Simulation summary

regular Si-Si bond site in the near-interface region of SiO2 on (001)-oriented Si0.75Ge0.25 pseudomorphically strained to Si, 1.6 Å into the Si0.75Ge0.25 from interface 1, total charge 0, reaction: Si-Si + H2S → Si-SH + H-Si | r²SCAN+rVV10 (remark: one path at one site in one model; an end point may not be fully relaxed; more than one step, with one saddle converged; not checked against measurements) | energy of the transition state relative to the neutral site alone and H2S in the gas: 2.45 eV